DFT results

Formula  Symmetry  Functional  Result
tetragonal Ba₂Ag₃AuBi₄  P4̄m2  r²SCAN+rVV10  theoretical band gap 0.00 eV
trigonal Ti₂S₃  P3̄1c  r²SCAN  absorption of a small sphere in water (400 to 700 nm) 17 μm²/μm³; absorption of a small sphere in water (700 to 1350 nm) 11 μm²/μm³
monoclinic C₁₂H₈FeN₄S₂  C2/c  r²SCAN+rVV10  electrons per atom (filled shells, Fe 3d) 6.6; band centre from the valence band top (filled shells, Fe 3d) -1.14 eV; electrons per atom (filled shells, C 2p) 2.5; band centre from the valence band top (filled shells, C 2p) -5.91 eV; electrons per atom (filled shells, N 2p) 3.4; band centre from the valence band top (filled shells, N 2p) -5.58 eV
cubic Pd₃TiSe₄  P4̄3m  r²SCAN+rVV10  states at the Fermi level per eV per atom of its element (Pd 4d) 0.63; states at the Fermi level per eV per atom of its element (Ti 3d) 0.42; states at the Fermi level per eV per atom of its element (Se 4p) 0.58
tetragonal WMoPt₄  P4/mmm  r²SCAN  volume 15.3 Å³ per atom
hcp Au  P6₃/mmc  r²SCAN  resistivity times mean free path along worst axis 8.98 ×10⁻¹⁶ Ω m²
orthorhombic BaPd₂Si  Cmcm  r²SCAN  resistivity times mean free path along worst axis 114 ×10⁻¹⁶ Ω m²
Y2Ga3Si2  C2/m  r²SCAN  elastic constant (C44) 74.0 GPa; elastic constant (C55) 55.0 GPa; elastic constant (C66) 58.0 GPa; elastic constant (C15) 5.3 GPa; elastic constant (C25) -3.2 GPa; elastic constant (C35) 7.9 GPa